TeSePtS6 (Cm)
functional: rev-vdW-DF2
remark: doubtful: the cell and its end members may not have kept one structure
mixing energy relative to Te2PtS6 and Se2PtS6 in the C2/m structure: 6.441 meV atom⁻¹